We ran PBE on a neutral C vacancy defect (site 2 of 3) in ordered Ta0.6Nb0.4C [C2/m] (30-atom host supercell) and found that its density of states within about 0.4 eV of the Fermi level is 0.337 states/eV per atom.
We ran PBE on Ga2NP [R3m] (remark: doubtful) and found that its density of states within about 0.4 eV of the Fermi level is 0.064 states/eV per atom.
When neutral interstitial C in Zr3HfCN3 [R3m] (32-atom host supercell) is calculated with PBEsol, the density of states within about 0.4 eV of the Fermi level is 0.286 states/eV per atom.
We ran PBE on alpha-Co2Si and found that its density of states within about 0.4 eV of the Fermi level is 0.978 states/eV per atom, its spin polarisation near the Fermi level is -8.14 % and its largest spin moment on one atom is 0.412 μB.
We ran SCAN on HfMoN2 [P-6m2] and found that its density of states within about 0.4 eV of the Fermi level is 0.407 states/eV per atom.
We ran rev-vdW-DF2 on a neutral Te vacancy defect (next to 3 Mo) in MoTaTe4 [P-6m2] (24-atom host supercell) and found that its density of states within about 0.4 eV of the Fermi level is 0.589 states/eV per atom.
When Zr replacing Ti (next to 3 Ge and 7 Si) in ordered TiGe0.5Si1.5 [C2] (site fraction 1/12) is calculated with optB88-vdW, the density of states within about 0.4 eV of the Fermi level is 0.363 states/eV per atom.
When a neutral P vacancy defect in Al2InN2P [P3m1] (24-atom host supercell) is calculated with LAK, the density of states within about 0.4 eV of the Fermi level is 0.116 states/eV per atom.